DFT results

Formula & Case & Functional & Remark & Result \\
\hline
InF₃(01-12) surface & ligand transfer F* + GeCl4 → Cl* + GeFCl3, which hands Cl to a top In atom (originally bonded to 6 F), 1.17 nm² surface cell & r²SCAN+rVV10 & not checked against measurements & adsorption energy before reaction (negative if bound) -0.59 eV; reaction energy (from the separated reactants to the separated products) -0.24 eV; reaction energy (from the separated reactants to the adsorbed products, before desorption) -0.60 eV; desorption energy of the gaseous product 0.36 eV \\
hydrogen-passivated germanium (110) surface & reaction Si3H8(g) + H* → Si2H5* + SiH4(g) (exchange with a surface group; the molecule's Si atom gives one of its own H atoms to the leaving group, and takes the surface's) at a surface Ge atom, 1.36 nm² surface cell & RPBE//r²SCAN+rVV10 & not checked against measurements & adsorption energy before reaction (negative if bound) 0.23 eV; reaction energy (from the separated reactants to the separated products) -0.03 eV; reaction energy (from the separated reactants to the adsorbed products, before desorption) 0.08 eV; desorption energy of the gaseous product -0.11 eV \\
otherwise H-covered diamond(111) & reaction H(g) + CH3* → CH2* + H2(g) (abstraction by a radical) at a surface C atom, a neighbouring C bears H, 0.88 nm² cell & RPBE//r²SCAN+rVV10 & not checked against measurements & adsorption energy before reaction (negative if bound) 0.07 eV; reaction energy (from the separated reactants to the separated products) -0.36 eV; reaction energy (from the separated reactants to the adsorbed products, before desorption) -0.34 eV; desorption energy of the gaseous product -0.02 eV \\
Cl-covered Si(001)-2×1, strained by +1.5% in its plane & reaction H(g) + Cl* → HCl(g) (abstraction by a radical) at a surface Si atom, 2.44 nm² cell & RPBE//r²SCAN+rVV10 & not checked against measurements & adsorption energy before reaction (negative if bound) 0.04 eV; reaction energy (from the separated reactants to the separated products) -0.71 eV; reaction energy (from the separated reactants to the adsorbed products, before desorption) -0.66 eV; desorption energy of the gaseous product -0.04 eV \\
α-cristobalite SiO₂(101) with 4.9 Q3 silanols (single Si-OH) per nm² & reaction O-H* + SiMe3Cl → O-SiMe2Cl* + CH4 (first ligand exchange), 1.63 nm² surface cell & ωB97M-V//r²SCAN+rVV10 with a CCSD(T) cluster correction & not checked against measurements & adsorption energy before reaction (negative if bound) -0.54 eV \\
fluorinated β-Ga2O3(010), with 11.6 F per nm² & ligand transfer F* + SiCl4 → Cl* + SiFCl3, which hands Cl to a top Ga atom (originally bonded to 3 F and 2 O; already with 1 Cl in place of as many F), 1.37 nm² cell & r²SCAN+rVV10 & not checked against measurements; the surface is metastable, as it has a lower form & adsorption energy before reaction (negative if bound) -0.68 eV; reaction energy (from the separated reactants to the separated products) -0.54 eV; reaction energy (from the separated reactants to the adsorbed products, before desorption) -1.18 eV; desorption energy of the gaseous product 0.64 eV \\
adsorbate-free c(4×4)β GaAs(001) & reaction PH2C(CH3)3(g) → PHC(CH3)3* + H* (dissociative adsorption) at the two atoms of one dimer (bare As and bare As), at the center dimer of a dimer block, 1.28 nm² supercell & HSE06-D3(BJ)//r²SCAN+rVV10 & not checked against measurements & adsorption energy before reaction (negative if bound) -0.68 eV; reaction energy (from the separated reactants to the product, at the best site found) -0.74 eV \\
(000-1)-oriented 4H-SiC in which every outermost carbon atom carries one hydrogen atom & etch step (*Si)3CH + HF(g) → (*Si)2CH2 + *SiF (HF breaking the C-Si back bond), 0.98 nm² surface cell & HSE06-D3(BJ)//r²SCAN+rVV10 with a CCSD(T) cluster correction & not checked against measurements; on the hexagonally stacked one of this polytype's two terraces & adsorption energy before reaction (negative if bound) -0.15 eV \\
β-ZrF₄ (100) surface & ligand transfer F* + SiCl4 → Cl* + SiFCl3, which hands Cl to a top Zr atom (originally bonded to 6 F), 1.54 nm² surface cell & RPBE//r²SCAN+rVV10 & not checked against measurements & adsorption energy before reaction (negative if bound) 0.68 eV; reaction energy (from the separated reactants to the adsorbed products, before desorption) 0.71 eV; reaction energy (from the separated reactants to the separated products, in the surface's lowest form found) -0.08 eV \\
hydroxylated monoclinic ZrO2(-111), with 2.3 terminal OH, 2.3 bridging OH and 2.3 H2O per nm² & reaction O-H* + Hf(NEtMe)4 → O-Hf(NEtMe)3* + HNEtMe (first ligand exchange), 1.33 nm² surface cell & HSE06-D3(BJ)//r²SCAN+rVV10 & not checked against measurements; other bonds change too & adsorption energy before reaction (negative if bound) -1.65 eV \\
α-phase Al₂O₃(0001) surface after hydroxylation, with an areal density of bridging OH of 15.3 nm⁻² & reaction O-H* + Si(OEt)4 → O-Si(OEt)3* + EtOH (first ligand exchange), 1.37 nm² surface cell & ωB97M-V//r²SCAN+rVV10 & not checked against measurements & adsorption energy before reaction (negative if bound) -1.14 eV; reaction energy (from the separated reactants to the separated products) -0.76 eV; reaction energy (from the separated reactants to the separated products, at the best site found) -0.93 eV; reaction energy (from the separated reactants to the adsorbed products, before desorption) -1.62 eV; desorption energy of the gaseous product 0.86 eV \\
NH₂/NH-terminated β-Si₃N₄(0001) (6.0 NH₂ nm⁻², 6.0 NH nm⁻²) & reaction N-H* + SiH3(NiPr2) → N-SiH3* + HNiPr2 (first ligand exchange), 1.50 nm² surface cell & RPBE//r²SCAN+rVV10 & not checked against measurements & adsorption energy before reaction (negative if bound) 0.39 eV; reaction energy (from the separated reactants to the separated products) -0.30 eV; reaction energy (from the separated reactants to the adsorbed products, before desorption) 0.14 eV; desorption energy of the gaseous product -0.43 eV \\
bare monoclinic HfO2(-111) & reaction HfCp(NMe2)3 → Hf(C5H5)(NMe2)2* + NMe2* (dissociative adsorption), 1.31 nm² cell & r²SCAN+rVV10 & not checked against measurements; a more strongly bound state lies off this path & adsorption energy before reaction (negative if bound) -2.85 eV \\
hydroxylated MgO(111), 13.1 bridging OH/nm² & reaction O-H* + MgCp2 → O-Mg(C5H5)* + CpH (first ligand exchange), 0.91 nm² surface cell & RPBE//r²SCAN+rVV10 & not checked against measurements & adsorption energy before reaction (negative if bound) 0.24 eV; reaction energy (from the separated reactants to the separated products) -0.39 eV; reaction energy (from the separated reactants to the adsorbed products, before desorption) -0.12 eV; desorption energy of the gaseous product -0.27 eV \\
clean AlN(000-1)-2×2 with Al adatoms & reaction Ga(CH3)3(g) → Ga(CH3)2* + CH3* (dissociative adsorption; Ga(CH3)2 goes to the N rest atom and CH3 to the Al adatom) at an adatom and the nearest rest atom (bare Al and bare N), 1.00 nm² cell & ωB97M-V//r²SCAN+rVV10 & not checked against measurements & adsorption energy before reaction (negative if bound) -3.02 eV; reaction energy (from the separated reactants to the product) -3.75 eV \\
otherwise H-covered Si(001)-2×1, with one As atom in the nearest like top site that isn't bonded to the site & reaction SiH2Cl2(g) → SiH2Cl* + Cl* (dissociative adsorption) at the two atoms of one dimer (bare Si and bare Si), no H on As, 2.36 nm² cell & HSE06-D3(BJ)//r²SCAN+rVV10 & not checked against measurements & adsorption energy before reaction (negative if bound) -0.56 eV; reaction energy (from the separated reactants to the product) -2.60 eV \\
H-passivated GaN(000-1) & reaction GaH(g) + H* → GaH2* (insertion in a surface bond) at a surface N atom, 3/4 ML H, 1.05 nm² supercell & RPBE//r²SCAN+rVV10 & not checked against measurements & adsorption energy before reaction (negative if bound) -0.81 eV; reaction energy (from the separated reactants to the product) -0.87 eV \\
Ru(0001) clean surface & reaction MoCl5 → MoCl4* + Cl* (dissociative adsorption), 1.01 nm² surface cell & RPBE//r²SCAN+rVV10 & not checked against measurements & adsorption energy before reaction (negative if bound) -3.00 eV; reaction energy (from the separated reactants to the product, at the best site found) -3.45 eV \\
fluorinated bixbyite In2O3(111), with 3.4 F per nm² & ligand transfer F* + AlCl(CH3)2 → CH3* + AlFCl(CH3), which hands CH3 to a top In atom (originally bonded to 3 O and 3 F), 1.78 nm² cell & HSE06-D3(BJ)//r²SCAN+rVV10 & not checked against measurements & adsorption energy before reaction (negative if bound) -2.46 eV; reaction energy (from the separated reactants to the separated products) -0.03 eV; reaction energy (from the separated reactants to the adsorbed products, before desorption) -3.14 eV; desorption energy of the gaseous product 3.11 eV \\
clean Si(001)-2×1 & reaction C2H4(g) → C2H4* (addition to dangling bonds; one C atom bonds to each site) at neighbouring atoms of two dimers in one row (bare Ge and bare Ge), 2.36 nm² cell & RPBE//r²SCAN+rVV10 & not checked against measurements & adsorption energy before reaction (negative if bound) -0.06 eV \\
bare CuO(111) surface & ligand transfer O* + NbF5 → O-NbF4* + F*, which hands F to a top Cu atom (originally bonded to 3 O), 1.39 nm² surface cell & RPBE//r²SCAN+rVV10 & not checked against measurements; its electronic state is in doubt; r2SCAN+rVV10 distorts this crystal's cell & adsorption energy before reaction (negative if bound) -0.59 eV; reaction energy (from the separated reactants to the product) -0.14 eV \\
amorphous Ta2O5 with 4.7 OH per nm² & reaction O-H* + Zr(NMe2)4 → O-Zr(NMe2)3* + HNMe2 (first ligand exchange), 1.27 nm² cell & r²SCAN+rVV10 & not checked against measurements; one patch of a glass that a learned potential made & adsorption energy before reaction (negative if bound) -1.66 eV; reaction energy (from the separated reactants to the adsorbed products, before desorption) -2.19 eV \\
amorphous InGaZnO₄ with a surface OH concentration of 6.9 per nm² & reaction O-GaMe2* + H2O → O-GaMe(OH)* + CH4 (co-reactant's ligand exchange; following O-H* + GaMe3 → O-GaMe2* + CH4; the grafted Ga is bonded to two O of the surface), 1.16 nm² surface cell & r²SCAN+rVV10 & not checked against measurements; one patch of a glass that a learned potential made & adsorption energy before reaction (negative if bound) -1.04 eV; reaction energy (from the separated reactants to the separated products, at the best site found) -1.33 eV \\
bare rutile TiO2(110) & etch step CH2F2(g) → CH2F (on 1 O and 1 Ti) + F (on 1 Ti) (CH2F2 breaking its C-F bond), 1.15 nm² cell & rev-vdW-DF2//r²SCAN+rVV10 & not checked against measurements; sensitive to the slab's thickness & adsorption energy before reaction (negative if bound) -0.61 eV; reaction energy (from the separated reactants to the product) -1.77 eV \\